First-principles data

Within DFT-r2SCAN, K2PtN4O8Cl2 (P21/c) is found to have a quadrupole coupling size (Cl) of 54.9 MHz and a highest NQR line (Cl) of 27.5 MHz.
Na2PdCl4 (P4/ncc) was studied in DFT-r2SCAN, where its quadrupole coupling size (Cl) equals 33.8 MHz and its highest NQR line (Cl) equals 16.9 MHz.
Within r2SCAN+U, Ag2MnB2O6 (R-3) is found to have a quadrupole coupling size (O) of 4.97 MHz and a highest NQR line (O) of 1.37 MHz.
Within DFT-r2SCAN, Pd2CaSi (Pnma) is found to have a quadrupole coupling size (Pd) of 113 MHz, a highest NQR line (Pd) of 30.9 MHz, a field gradient Vzz (Si) of 1.84 ×10²¹ V/m² and a field gradient's asymmetry (Si) of 0.04.
Within DFT-r2SCAN, InCo2MnC (P4/mmm) is found to have a quadrupole coupling size (Co) of 16.3 MHz, a highest NQR line (Co) of 3.19 MHz, a field gradient Vzz (In) of 5.40 ×10²¹ V/m², a field gradient's asymmetry (In) of 0.21, a quadrupole coupling size (In) of 101 MHz and a highest NQR line (In) of 16.7 MHz.
Within DFT-r2SCAN, zircon-type europium orthovanadate is found to have a quadrupole coupling size (O) of 1.25 MHz and a highest NQR line (O) of 0.346 MHz.
Within DFT-r2SCAN, InZn2Ni3 (P4/mmm) is found to have a quadrupole coupling size (In) of 82.9 MHz and a highest NQR line (In) of 13.8 MHz.
Ga2RuV5 (P-4m2) was studied in DFT-r2SCAN, where its quadrupole coupling size (Ga) equals 6.52 MHz and its highest NQR line (Ga) equals 3.28 MHz.
lithium hexafluoroarsenate (R-3) was studied in DFT-r2SCAN, where its quadrupole coupling size (As) equals 1.85 MHz, its highest NQR line (As) equals 0.925 MHz, its field gradient Vzz (F) equals 20.3 ×10²¹ V/m² and its field gradient's asymmetry (F) equals 0.05.
CuLaSb2 (P4/nmm) was studied in r2SCAN+rVV10, where its quadrupole coupling size (Cu) equals 0.873 MHz and its highest NQR line (Cu) equals 0.437 MHz.
InAu2PdBa8 (P2/m) was studied in DFT-r2SCAN, where its quadrupole coupling size (In) equals 169 MHz and its highest NQR line (In) equals 26.0 MHz.
Within DFT-r2SCAN, ZnCuHf2 (Amm2) is found to have a quadrupole coupling size (Zn) of 21.9 MHz and a highest NQR line (Zn) of 6.57 MHz.
Within r2SCAN+rVV10, C12HNF10 (C2) is found to have a quadrupole coupling size (N) of 5.65 MHz and a highest NQR line (N) of 4.57 MHz.
InCrZr2 (P4/mmm) was studied in DFT-r2SCAN, where its quadrupole coupling size (Cr) equals 13.9 MHz, its highest NQR line (Cr) equals 6.94 MHz, its field gradient Vzz (In) equals -1.38 ×10²¹ V/m², its field gradient's asymmetry (In) equals 0.00, its quadrupole coupling size (In) equals 25.8 MHz and its highest NQR line (In) equals 4.30 MHz.
Within DFT-r2SCAN, Na3Mn2ScSe6 (C2/m) is found to have a quadrupole coupling size (Sc) of 1.77 MHz and a highest NQR line (Sc) of 0.378 MHz.
GaCa (Cmcm) was studied in DFT-r2SCAN, where its quadrupole coupling size (Ga) equals 27.1 MHz and its highest NQR line (Ga) equals 13.5 MHz.
NiCa4O6 (R-3c) was studied in r2SCAN+U, where its quadrupole coupling size (O) equals 7.51 MHz and its highest NQR line (O) equals 2.24 MHz.
Within DFT-r2SCAN, Al2Ta2Ti5 (C2/m) is found to have a quadrupole coupling size (Al) of 3.41 MHz and a highest NQR line (Al) of 1.02 MHz.
Sn4V6Sc (R-3m) was studied in DFT-r2SCAN, where its quadrupole coupling size (V) equals 6.10 MHz and its highest NQR line (V) equals 1.30 MHz.
Within DFT-r2SCAN, InCu2La3 (P4/mmm) is found to have a quadrupole coupling size (In) of 191 MHz and a highest NQR line (In) of 31.9 MHz.
Within r2SCAN+rVV10, Ag3AsF6I2 (C2/m) is found to have a quadrupole coupling size (I) of 347 MHz and a highest NQR line (I) of 104 MHz.
MoEuSr2O6 (P21/c) was studied in DFT-r2SCAN, where its quadrupole coupling size (Mo) equals 1.12 MHz and its highest NQR line (Mo) equals 0.312 MHz.
Ti3MnO8 (P63mc) was studied in r2SCAN+U, where its quadrupole coupling size (Ti) equals 21.4 MHz and its highest NQR line (Ti) equals 4.45 MHz.
Within DFT-r2SCAN, GaSrBa3 (C2/m) is found to have a quadrupole coupling size (Ga) of 13.5 MHz and a highest NQR line (Ga) of 6.84 MHz.